Simulation summary

[HSE06 hybrid DFT] InAl3N3P (space group Cm): average volume per atom = 15.1 Å³ per atom
[rev-vdW-DF2] GaB3N4 (space group Imm2), at 2 GPa: average volume per atom = 9.9 Å³ per atom
[PBEsol+U] Mg2GdLi (space group I4/mmm): average volume per atom = 24.0 Å³ per atom
[PET-OMat-S+D3(BJ) (machine-learned potential)] Al2MoO6 (space group P-31m): average volume per atom = 9.4 Å³ per atom
[PET-OMAD-S (machine-learned potential)] AgPbSeF (space group P4/nmm), (001) in-plane biaxial strain of -1%: average volume per atom = 19.4 Å³ per atom
[r2SCAN+D3(BJ)] W2VSnS8 (space group Imm2), (010) in-plane biaxial strain of -1.5%: average volume per atom = 18.5 Å³ per atom
[PET-OMAD-S (machine-learned potential)] Cu2GeS3 (space group Imm2), under 10 GPa: average volume per atom = 16.3 Å³ per atom
[DFT (PBEsol)] In5Ga3Sb4As4 (space group R3m): average volume per atom = 29.2 Å³ per atom
[r2SCAN meta-GGA] Mn2NiAl3 (space group P4/mmm): average volume per atom = 12.9 Å³ per atom
[DFT (PBEsol)] Hg3WN4 (space group I-42m), uniaxial strain ∥ [001]: -2%: average volume per atom = 15.7 Å³ per atom
[DFT (PBEsol)] LiAcFeH6 (space group P3m1): average volume per atom = 9.6 Å³ per atom
[r2SCAN meta-GGA] Hf4TiTa (space group Amm2): average volume per atom = 20.8 Å³ per atom